| Compound | Symmetry | System | Functional | Remark | Isotropic ⁷³Ge hyperfine constant [MHz] | Anisotropic ⁷³Ge hyperfine coupling constant b (A∥ = a + 2b) [MHz] |
|---|---|---|---|---|---|---|
| Ge | - | substitutional Co (CoGe), at the measured lattice, charge -1, spin 1, about C3v symmetry, nucleus: Ge with 1 Co at 2.36 Å and 3 Ge at 2.43 to 2.47 Å, 2.36 Å from the atom with the most spin, mean of 3 alike | PBEsol on HSE06 geometries | a mean over unlike nuclei or directions; sensitive to the k-mesh; the isotropic part lacks core polarization | -17.1 | -0.88 |
| zinc-blende SiGe | F-43m, No. 216 | Hg-for-Si substitution (HgSi), an ordered alloy, charge -1, spin 1/2, about Cs symmetry, nucleus: Ge with 4 Si at 2.40 to 2.41 Å, 3.82 Å from the atom with the most spin, mean of 2 alike | r²SCAN on HSE06 geometries | sensitive to the k-mesh; the isotropic part lacks core polarization | -9.19 | -2.09 |